Within r2SCAN+D4, SiSeS in P21/c is found to have a layer exfoliation energy of 11.6 meV/Å^2 and an exfoliation energy E_exf (dispersion term omitted) of 2.59 meV/Å^2.
InGaTe in R-3m was studied in r2SCAN+rVV10, where its layer exfoliation energy equals 19.6 meV/Å^2.
Bi2SnTe4 in R-3m was studied in vdW-DF-cx, where its layer exfoliation energy equals 23.3 meV/Å^2, its isolated-layer ionization energy IE (work function if metallic) equals 5.144 eV, its net sheet magnetisation of a free-standing layer equals 0 μB per nm², its calculated difference between the minimum direct gap and the fundamental band gap of the freestanding monolayer equals 0.17 eV and its calculated Eg(monolayer) − Eg(bulk) equals 0.44 eV.
Within r2SCAN+rVV10, LaGeI in P-3m1 is found to have a layer exfoliation energy of 13.79 meV/Å^2.
GdSbBr6 in C2 was studied in r2SCAN+rVV10, where its layer exfoliation energy equals 10.6 meV/Å^2.
Within r2SCAN+D4, 1T-HfSe2 in P-3m1 is found to have a layer exfoliation energy of 13.8 meV/Å^2 and an exfoliation energy E_exf (dispersion term omitted) of 4.39 meV/Å^2.
Si2Te in Cmcm was studied in r2SCAN+D4, where its layer exfoliation energy equals 16.4 meV/Å^2 and its exfoliation energy E_exf (dispersion term omitted) equals 5.97 meV/Å^2.
Ge2Se3 in P-31m was studied in optB86b-vdW, where its layer exfoliation energy equals 18.8 meV/Å^2.